Calculated properties

Calculations on one H atom on free-standing graphene with a divacancy rebuilt as three pentagons and three heptagons with transition-state theory on HSE06-D3(BJ) on r2SCAN+rVV10 geometries (remark: not checked against measurements; bonds of the sheet break open; rough, by a factor of ten or more; no tunnelling) yield a log10 k (k in s⁻¹) for crossing the sheet's penetration barrier at 25 °C, starting from the landing site of -34.7 and a log10 k (k in s⁻¹) for crossing the sheet's penetration barrier at 400 °C, starting from the landing site of -8.0.
With transition-state theory on RPBE-D3(0) on r2SCAN+rVV10 geometries, we obtain for one O atom on free-standing monolayer 1H-WSe2 with two Se vacancies, one in each face and as close as they can be (remark: not checked against measurements; bonds of the sheet break open; only between two bound sites, not for getting free; assumes that the spin changes freely; leaving the opening costs more; rough, by a factor of ten or more; no tunnelling) a log10 k (k in s⁻¹) for crossing the sheet's penetration barrier at 25 °C, starting from the landing site of -16.7 and a log10 k (k in s⁻¹) for crossing the sheet's penetration barrier at 400 °C, starting from the landing site of -0.1.
With transition-state theory on HSE06-D3(BJ) on r2SCAN+rVV10 geometries, we obtain for one Cl atom on freestanding h-BN monolayer with a V_B defect having its 3 rim sites occupied by substitutional O (remark: not checked against measurements; bonds of the sheet break open; the atom probably desorbs more easily than it passes; rough, by a factor of ten or more; no tunnelling) a log10 k (k in s⁻¹) for crossing the sheet's penetration barrier at 25 °C, starting from the landing site of -46.8 and a log10 k (k in s⁻¹) for crossing the sheet's penetration barrier at 400 °C, starting from the landing site of -14.6.
Calculations on one N atom on free-standing 1H-MoS₂ monolayer containing one O_S substitution in the upper S sublayer with transition-state theory on HSE06-D3(BJ) on r2SCAN+rVV10 geometries (remark: not checked against measurements; the atom probably desorbs more easily than it passes; rough, by a factor of ten or more; no tunnelling) yield a log10 of the penetration rate constant in s⁻¹ from the landing site when arriving from above, 25 °C of -12.5 and a log10 of the penetration rate constant in s⁻¹ from the landing site when arriving from above, 400 °C of 1.3.
With transition-state theory on rev-vdW-DF2 on r2SCAN+rVV10 geometries, we obtain for a single H₂S molecule on free-standing monolayer hexagonal BN with a ten-atom hole made of two fused rings, each of the 8 atoms at its rim capped by one H (after relaxation the defect differs on its two sides, one called upper) (remark: not checked against measurements; rough, by a factor of ten or more; no tunnelling) a log10 of the permeation rate per pore in s⁻¹ from the gas at 1 bar and 25 °C of 1.2 and a log10 of the permeation rate per pore in s⁻¹ from the gas at 1 bar and 400 °C of 3.7.
Calculations on a single Cl atom on suspended graphene containing a 21.8° pentagon-heptagon tilt grain boundary with transition-state theory on rev-vdW-DF2 on r2SCAN+rVV10 geometries (remark: not checked against measurements; bonds of the sheet break open; a lower site may be missing; the atom probably desorbs more easily than it passes; rough, by a factor of ten or more; no tunnelling) yield a log10 k (k in s⁻¹) for crossing the sheet's penetration barrier at 25 °C, starting from the landing site of -128.5 and a log10 k (k in s⁻¹) for crossing the sheet's penetration barrier at 400 °C, starting from the landing site of -50.5.
Calculations on one Se atom on free-standing graphene with a divacancy whose 4 rim atoms each carry one H with transition-state theory on HSE06-D3(BJ) on r2SCAN+rVV10 geometries (remark: not checked against measurements; the atom probably desorbs more easily than it passes; rough, by a factor of ten or more; no tunnelling) yield a log10 k (k in s⁻¹) for crossing the sheet's penetration barrier at 25 °C, starting from the landing site of -25.2 and a log10 k (k in s⁻¹) for crossing the sheet's penetration barrier at 400 °C, starting from the landing site of -4.4.
With transition-state theory on RPBE-D3(0) on r2SCAN+rVV10 geometries, we obtain for an isolated Ne atom on unsupported monolayer MoSe₂ (1H phase) with one upper-surface Se vacancy (remark: not checked against measurements; bonds of the sheet break open; new bonds form within the sheet; rough, by a factor of ten or more; no tunnelling) a log10 of the permeation rate per pore in s⁻¹ from the gas at 1 bar and 25 °C of -109.0 and a log10 of the permeation rate per pore in s⁻¹ from the gas at 1 bar and 400 °C of -44.8.
With transition-state theory on r2SCAN+rVV10, we obtain for one Se atom on free-standing monolayer h-BN with a four-vacancy pore of one removed N and its three neighbours, its 6 rim atoms exchanged for O (remark: not checked against measurements; the atom probably desorbs more easily than it passes; rough, by a factor of ten or more; no tunnelling) a log10 k (k in s⁻¹) for crossing the sheet's penetration barrier at 25 °C, starting from the landing site of -11.2, a log10 of the prefactor for crossing the barrier through the sheet in s⁻¹, from where it lands, 25 °C of 11.1, a log10 k (k in s⁻¹) for crossing the sheet's penetration barrier at 400 °C, starting from the landing site of 1.3 and a log10 of the prefactor for crossing the barrier through the sheet in s⁻¹, from where it lands, 400 °C of 11.2.